Calculations on Fe5Ni2 (space group I4/mmm) with r²SCAN yield a net magnetization of 2.2 Bohr magnetons per atom.

Calculations on Mg4ZrPt5 (space group P4/mmm) with r²SCAN yield a net magnetization of 0.0 Bohr magnetons per atom.

With r²SCAN+U, we obtain for YCu3V4O12 (space group C2/m) a net magnetization of 0.1 Bohr magnetons per atom.

With r²SCAN, we obtain for CaFe2AsN (space group Cmcm) a net magnetization of 0.0 Bohr magnetons per atom.

Calculations on Ba2PbPuO6 (space group Fm-3m) with r²SCAN yield a net magnetization of 0.0 Bohr magnetons per atom.

With r²SCAN+U, we obtain for MnGeO4 (space group Cmmm) a net magnetization of 0.0 Bohr magnetons per atom.

With r²SCAN, we obtain for LiPaU2S4 (space group P2/m) a net magnetization of 0.0 Bohr magnetons per atom.

Calculations on Rb2MgMnCl6 (space group R-3m) with r²SCAN+U+rVV10 yield a net magnetization of 0.0 Bohr magnetons per atom.

Calculations on NaZnPuO5 (space group C2/c) with r²SCAN yield a net magnetization of 0.0 Bohr magnetons per atom.

With r²SCAN+U+rVV10, we obtain for RbLiVCl6 (space group P312) a net magnetization of 0.1 Bohr magnetons per atom.

Calculations on Nb2NiS5 (space group C2/m) with r²SCAN yield a net magnetization of 0.0 Bohr magnetons per atom.

With r²SCAN+rVV10, we obtain for C10H10Cl6N2Os (space group Ibam) a net magnetization of 0.0 Bohr magnetons per atom.

Calculations on Sr2PtAlO6 (space group R-3m) with r²SCAN yield a net magnetization of 0.1 Bohr magnetons per atom.

With r²SCAN, we obtain for Y3CoSn2 (space group Pnma) a net magnetization of 0.1 Bohr magnetons per atom.

With r²SCAN+U, we obtain for Yb2VF8 (space group P-1) a net magnetization of 0.0 Bohr magnetons per atom.

With r²SCAN+U, we obtain for Li4NiRhO6 (space group C2) a net magnetization of 0.1 Bohr magnetons per atom.